Within r2SCAN, aluminum-site cobalt in Al2Sc6CN (I4/mmm, #139) (1 in 6) is found to have a substitution energy of 2.13 eV.